Computed values

Compound; Case; Method; Remark; Result
interstitial H near the interface of HfO2 on In-terminated InAs(001); 6.2 Å into the InAs from interface 1, the upper cation-terminated (001) face of InAs against HfO2, bonded to 1 As at charge +1, bonded to 1 In at charge -1; TASK; "one site in one model; one charge is only metastable; its depth differs with its charge; the same calculation in HSE06 missed its lab check"; ε(+1/-1) − E_VBM, InAs 0.77 eV
H interstitial adjacent to the In-terminated InAs(001)/Al2O3 interface; 2.0 Å into the InAs from interface 2, the lower cation-terminated (001) face of InAs against Al2O3, bonded to 1 As at charge +1, bonded to 1 In at charge -1; r²SCAN; "one site in one model; one charge is only metastable; includes a wider rearrangement of the stack; not converged with the cell's size; the same calculation in HSE06 missed its lab check"; "ε(+1/0) − E_VBM, InAs 1.40 eV; ε(+1/-1) − E_VBM, InAs 0.93 eV"